First-principles data

HfSbTe [C2/m] by DFT-HSE06 -> enthalpy of formation -0.77 eV per atom
Pt$_{2}$MnSe$_{6}$ [C2/m] by DFT-r2SCAN -> mass per unit volume 7.18 g/cc, energy above the lowest-energy combination of other phases 14 meV per atom, cohesive energy 3.82 eV per atom
Ga$_{2}$Si$_{2}$O$_{7}$ [P2$_{1}$/c] by G0W0 from r2SCAN (with r2SCAN's spin-orbit coupling added) -> computed lowest direct energy gap at the G0W0 level including spin–orbit interaction 7.17 eV, computed ΔE$_{g}$ (direct minus fundamental, SOC-corrected G0W0) 0.11 eV
PrPd2Ga3 [P6/mmm] by DFT-PBEsol -> mass per unit volume 8.82 g/cc, energy above the lowest-energy combination of other phases 17 meV per atom, DOS at E$_{F}$ 0.38 per eV per atom
Cd3AsI3 [Pm], carriers: electrons by a thermal average over PBEsol's bands (fitted to HSE06's, with spin-orbit coupling) -> conduction-band conductivity mass m*$_{σ}$ based on HSE06 band energies 0.182 mₑ
half-Heusler BiPtSc by DFT-r2SCAN -> enthalpy of formation -1.06 eV per atom
VY$_{2}$O$_{5}$ [Pnma] by DFT-HSE06 -> computed minimum direct band gap 3.41 eV, mass per unit volume 4.87 g/cc, energy above the lowest-energy combination of other phases -16 meV per atom
Fe5Al4Si [P4/mmm], (105) surface by DFT-r2SCAN -> surface formation energy 1.61 J m⁻²
Ni$_{3}$Ca$_{2}$P$_{4}$ [P$\bar{4}$m2] by the RPA on the bulk modulus (on r2SCAN's orbitals) -> bulk modulus in the random-phase approximation 110 GPa
GaAl$_{2}$P$_{3}$O$_{12}$ [C2] by DFT-r2SCAN -> shear modulus 32 GPa, Young's modulus E 74 GPa
zinc-blende CuCl [F$\bar{4}$3m] by DFT-HSE06 -> computed bandgap energy 2.44 eV; vs observed: band gap 3.4 eV (direct)
PtCu$_{2}$Y$_{2}$Sr$_{2}$BaO$_{10}$ [Cm] by r2SCAN+U -> volume 13.8 Å³/atom
Ga2Te5 [I4/m] by r2SCAN+rVV10 -> shear modulus 21 GPa, Young's modulus E 49 GPa
K2NiF4-type FeSr$_{2}$O$_{4}$, (001) face by DFT-r2SCAN -> electron work function 2.54 eV
La$_{2}$CaS$_{4}$ [I$\bar{4}$2d], (100) face, same orientation, cut at a different position by DFT-r2SCAN -> surface formation energy 0.74 J m⁻²
SnHgAg$_{2}$Te$_{2}$S$_{2}$ [C2] by G0W0 from r2SCAN (with r2SCAN's spin-orbit coupling added) -> computed lowest direct energy gap at the G0W0 level including spin–orbit interaction 0.44 eV, computed ΔE$_{g}$ (direct minus fundamental, SOC-corrected G0W0) 0.00 eV